{"formula": "AlTiN2", "sg": "P4/mmm", "xc": "r²SCAN", "magnetic moment [Bohr magnetons per atom]": 0.00}
{"formula": "Pd2PtAg", "sg": "#65", "xc": "rev-vdW-DF2", "magnetic moment [Bohr magnetons per atom]": 0.00}
{"formula": "Sr3NiOs2O9", "sg": "P-3m1", "xc": "r²SCAN", "magnetic moment [Bohr magnetons per atom]": 0.00}
{"formula": "dysprosium aluminate", "sg": "#62", "xc": "PBE0", "remark": "4f moments left out", "magnetic moment [Bohr magnetons per atom]": 0.00}
{"formula": "Ho3FeO6", "sg": "R-3", "xc": "r²SCAN", "remark": "4f moments left out", "magnetic moment [Bohr magnetons per atom]": 0.00}
{"formula": "Rh3Cu2Sb", "sg": "#164", "xc": "r²SCAN", "magnetic moment [Bohr magnetons per atom]": 0.00}
{"formula": "CuCdAlTe3", "sg": "Cm", "xc": "r²SCAN", "magnetic moment [Bohr magnetons per atom]": 0.00}
{"formula": "thallium hexafluoroantimonate", "sg": "#166", "xc": "r2SCAN+rVV10", "magnetic moment [Bohr magnetons per atom]": 0.00}
{"formula": "Ga4Se3S", "sg": "#11", "xc": "r2SCAN+rVV10", "magnetic moment [Bohr magnetons per atom]": 0.00}
{"formula": "Th2CI3", "sg": "#12", "xc": "r²SCAN", "remark": "the magnetic order is undecided", "magnetic moment [Bohr magnetons per atom]": 0.05}
{"formula": "LiCd7", "sg": "#225", "xc": "r²SCAN", "magnetic moment [Bohr magnetons per atom]": 0.00}
{"formula": "Tb3Co2Ge4", "sg": "#12", "xc": "r²SCAN", "remark": "4f moments left out", "magnetic moment [Bohr magnetons per atom]": 0.00}